Calculated properties

Compound  Space group  Case  Method  Smallest distance between the centers of two waveguides for 450 nm light [nm]
Sr5Nb4O15  P-3m1  gap: own, wavelength: 450, height: 90  MPB, on r2SCAN with the gap of HSE06  679